tetragonal NbP(001)/cubic FeS2(100) junction
functional: r²SCAN+rVV10
remark: this method failed a lab check: work of separation
separation work: 1.65 J/m^2

monoclinic MnAu3Zn4 in C2/m
functional: r2SCAN
ηQ(Mn): 0.08

orthorhombic ordered Mg0.25Cd0.75O in Pmmm, interstitial H
functional: r²SCAN with HSE06 band edges
ε(+/0) − Ev: 1.28 eV

tetragonal CsAg2Hg2F7 in I4/mmm
functional: r2SCAN
EFG Vzz (Hg): -6.04 ×10²¹ V/m²
ηQ(Hg): 0.00
absolute value of eQV_zz/h at the mercury nucleus: 56.5 MHz
highest pure quadrupole resonance frequency of mercury: 28.3 MHz

CoRhPt2 in P4mm
functional: r²SCAN + spin-orbit coupling
orbital magnetic moment of cobalt with spins along c: 0.073 μ_B
orbital magnetic moment of rhodium with spins along c: 0.057 μ_B
μ_orb of Co (spins ∥ a): 0.074 μ_B
μ_orb of Rh (spins ∥ a): 0.058 μ_B

monoclinic Sr3GaBi in C2/m
functional: r²SCAN+rVV10
density of states at the Fermi level: 0.25 per eV per atom
band value of the electronic specific heat coefficient: 2.90 mJ/(mol K²)

monoclinic KEuPSe4 in P2_1/m
functional: r²SCAN+U
Curie-Weiss temperature θCW: 1.3 K

KAuH in C2/m
functional: r2SCAN
absolute value of eQV_zz/h at the gold nucleus: 1199 MHz
highest pure quadrupole resonance frequency of gold: 600 MHz

monoclinic MgTi2O2(PO4)2 in P2_1/c, antisite Ti on the Mg sublattice
functional: HSE06
remark: further charges may be stable
donor ionization energy (+/0): 0.70 eV

tetragonal MnNi12Ga3 in P4/mmm
functional: r²SCAN + spin-orbit coupling
magnetic anisotropy energy density: -0.060 MJ/m³
magnetic anisotropy energy (MAE): -0.011 meV per magnetic atom

orthorhombic PbS in Cmcm
functional: r²SCAN+rVV10 and r²SCAN
polaron-renormalized electron effective mass: 0.39 m_e

tetragonal MnRhPdIn in I-4m2
functional: r²SCAN + spin-orbit coupling
orbital magnetic moment of manganese with spins along c: 0.019 μ_B
μ_orb of Mn (spins ∥ a): 0.017 μ_B